First-principles data

Formula  Symmetry  Case  Functional  Result  observed
Cs2FH  R-3m  (11-20)-oriented surface, 6.6 Å film  HSE06@PBE  electron affinity (EA) 0.73 eV  -
YScIn2N4  R-3m  -  MACE-MPA-0 (machine-learned potential)  heat of formation -0.75 eV/atom  -
half-Heusler AuPbY  -  (1 1 0)-oriented surface, 9.5 Å film  PBEsol  specific surface energy 1.20 J m-2  -
O4PbSn3  P4mm  2D sheet, 3 layers  PET-OMAD-S+D3(BJ) (machine-learned potential)  cleavage energy 0.87 J m-2  -
AuIn4Pt  R-3m  -  PBE  elastic stiffness constant C33 101.8 GPa; elastic stiffness constant C44 22.53 GPa  -
α-MnO4S  -  substitutional N on the O site (N_O) (3-fold site), 12.5% N  PBEsol  total spin moment per cell 9 μB; largest local spin magnetic moment μ_spin 3.627 μB  -
GaLaTe3  P3m1  -  PBE+D3(BJ)  unit-cell parameter a 4.413 angstrom; unit-cell edge length c 10.20 angstrom; volumetric mass density 5.710 g cm⁻³; average nearest-neighbor distance 2.845 angstrom; mean interlayer distance 10.20 angstrom  GaLaTe3 (hexagonal): density 6.41 g/cm³ (X-ray density)
H6LiNaSi  F-43m  (1 1 0)-oriented surface, 10.0 Å film  PBE  specific surface energy 0.33 J m-2  -